Q: What does DFT-r2SCAN give for an O atom (bonded to 2 In, 1 Ga and 1 Zn; 3.84 Å from the defect) at interstitial H (charge -1; as H on metal; nearest metals In at 1.7 Å, In at 2.1 Å, Zn at 2.9 Å, Ga at 3.0 Å and In at 3.1 Å) in amorphous indium gallium zinc oxide with an atomic ratio of In:Ga:Zn = 4:2:3 (remark: such values missed their lab check; a learned potential made the glass; usually not the lowest form at this charge)?
A: The C_Q(¹⁷O) is 2.56 MHz and the electric-field-gradient (EFG) asymmetry η is 0.61.

Q: What does DD-PBE0 on HSE06 geometries give for interstitial Zr (Zr_i) in diamond cubic silicon in Fd-3m (charge +2, spin 1, about C3v symmetry, nucleus: Si with 4 Si at 2.35 to 2.36 Å, 4.54 Å from the atom with the most spin, mean of 6 alike) (remark: the isotropic part lacks core polarization)?
A: The Fermi-contact hyperfine coupling a for silicon-29 is -8.43 MHz and the ²⁹Si anisotropic HFCC A_aniso (A∥ = A_iso + 2A_aniso) is -0.20 MHz.

Task: estimate the DD-PBE0 on HSE06 geometries result for C on Si's site next to interstitial Cu in α-quartz SiO2 in P3221 (charge 0, spin 1/2, about C2 symmetry, nucleus: Si with 4 O at 1.59 to 1.67 Å, 3.76 Å from the atom with the most spin, mean of 2 alike).
Answer: ∫(ρ↑ − ρ↓) dV over the atom's Voronoi cell 0.001 electrons

Task: estimate the B2GP-PLYP-D3(BJ)//ωB97X-D3(BJ) result for the gas-phase ion-pair formation e⁻ + Mn(MeCp)(CO)2 → Mn(MeCp)(CO)⁻ + CO⁺ + e⁻ (remark: not checked against measurements; a ground state's spin is unsure; spin-contaminated).
Answer: thermochemical threshold E_th(0 K) 15.30 eV

Q: What does HSE06 (partly with r2SCAN force constants) + T-matrix and Boltzmann transport give for Nb at the In position (NbIn) in rhombohedral indium gallium zinc oxide (ZnInGaO4) in R3m (ordered cell, defect charge +2, defect density 1e20 cm⁻³, scattering by free carriers not included) (remark: the same calculation in r2SCAN missed its lab check on dopants that give free carriers; the defect's scattering is probably a little low; the change in the bonds probably reaches beyond the atoms calculated; the real, disordered material conducts heat much less well)?
A: The lattice thermal conductivity perpendicular to the c axis at 300 K is 22.1 W m-1 K-1 and the lattice contribution to the thermal conductivity in the c direction at 300 K is 16.4 W m-1 K-1.

Task: estimate the r2SCAN-D4//ωB97X-D3(BJ) result for the gas-phase dissociation ZnCl(OMe) → ZnCl + OCH3 (remark: not checked against measurements).
Answer: bond strength (BDE, 0 K) 3.27 eV

Q: What does optB88-vdW//r2SCAN+rVV10 give for MoO2Cl2 adsorbed on a full inhibitor layer of benzotriazole (bound by benzotriazole + OH* → C6H4N3* + H2O; 3.6 per nm²), less one molecule per cell, on a-Al2O3 with a surface OH coverage of 7.2 per nm² (cell footprint 1.11 nm²) (remark: not checked against measurements; includes a rearrangement of the surface; one patch of a glass that a learned potential made; the slab has a lower form)?
A: The adsorption energy for molecular (undissociated) adsorption, negative if favorable is -1.37 eV.

Task: estimate the DD-r2SCAN result for S at the O position (SO) in baddeleyite-type hafnium oxide (at the O site with 3 Hf neighbors (average distance 2.08 Å), spin moment 0 μB in the +2 charge state and 1 μB in the +1 charge state) (remark: it has rearranged away from the named sites; a lower electronic state was found; one charge is never the lowest (negative U); such barriers missed their lab check, and real ones can be far lower).
Answer: Marcus barrier for electron capture in charge state +2 0.17 eV

Q: What does r2SCAN-D4//ωB97X-D3(BJ) give for the gas-phase ion-pair formation e⁻ + TaCl4(OCH2CF3) → TaCl3(OCH2CF3)⁺ + Cl⁻ + e⁻ (remark: not checked against measurements)?
A: The thermochemical threshold E_th(0 K) is 6.99 eV.

Task: estimate the DFT-PBEsol result for polar orthorhombic HfO2 containing Si on 6.25% of cation sites and uncompensated V_O on 3.12% of O sites (unstressed, one Hf30Si2O62 special quasi-random structure, single-domain, long axis labelled 1, positive 3 along the polarization relative to the fluorite parent phase) (remark: not checked against measurements).
Answer: elastic tensor component C44 88 GPa, elastic tensor component C55 74 GPa and elastic tensor component C66 112 GPa

Task: estimate the rev-vdW-DF2 result for PO* → O* + P* on Si-terminated CoSi2(111).
Answer: O–P distance in the transition state, breaking bond 2.39 Å, absolute value of the transition-state imaginary frequency, frozen slab 114 cm-1, net adsorbate charge at the transition state from Bader analysis -1.55 e and ZPE(TS) − ZPE(reactant state) -0.02 eV

Task: estimate the LAK ΔSCF on r2SCAN geometries result for an O atom (neighbours In at 2.06 Å (which has 6 O), In at 2.08 Å (5 O), In at 2.09 Å (5 O), In at 2.46 Å (6 O); 3.97 Å from the defect) at interstitial H (charge -1; as H on metal; nearest metals In at 1.8 Å, In at 2.1 Å, Zn at 2.3 Å, In at 3.2 Å and In at 3.3 Å) in amorphous indium gallium zinc oxide with an atomic ratio of In:Ga:Zn = 5:1:3 (remark: not checked against measurements; a learned potential made the glass; usually not the lowest form at this charge; includes a lasting rearrangement of the glass; without the cell's charged background, about 0.2 eV higher per unit of positive charge).
Answer: O 1s XPS binding energy shift vs. the mean over O atoms in the defect-free film -0.22 eV